Computed values

1. In4GaSn [P4/mmm]: r²SCAN absorptive part of the interband relative permittivity at 3 eV 4.8, absorptive part of the interband relative permittivity at 5 eV 1.4
2. HfAu4Al3 [R-3m]: r²SCAN E_form -0.41 eV/atom
3. Y6BiSe5 [C2/m]: r2SCAN+rVV10 Y 4d orbital occupancy per atom 2.2, Bi 6s orbital occupancy per atom 1.5, barycentre of the filled part of the Bi 6s band referenced to the Fermi energy -11.69 eV, Bi 6p orbital occupancy per atom 3.9, barycentre of the filled part of the Bi 6p band referenced to the Fermi energy -2.91 eV, Se 4p orbital occupancy per atom 4.6
4. GdNiBi [F-43m]: r²SCAN conduction-band effective mass 0.63 m0